## La4NiO8 (Cmmm, orthorhombic), uniaxially strained by +1% along [001], zero transverse strain
DFT-r2SCAN results
calculated band gap: 0.96 eV

## Pt4Rh2NiAl7 (C2/m, monoclinic)
DFT (LDA) results
calculated band gap: 0.00 eV

## Y3GaSe2 (Immm, orthorhombic), external pressure of 6 GPa
OFR2 results
calculated band gap: 0.00 eV

## Ta2NbSiC4 (P3m1, trigonal)
r2SCAN+rVV10 results
calculated band gap: 0.00 eV

## C8H6Se2 (P2_1/c, monoclinic), external pressure of 3 GPa
B1WC results
calculated band gap: 3.12 eV

## BiSb3S3 (R-3m)
DFT-r2SCAN results
calculated band gap: 0.00 eV

## TaNbCo4Mo2 (P-4m2, tetragonal), (001) in-plane biaxial strain of +1%
DFT-r2SCAN results
calculated band gap: 0.00 eV

## C5H12Cl2N4OZn (P-1, triclinic)
mTASK results
calculated band gap: 5.90 eV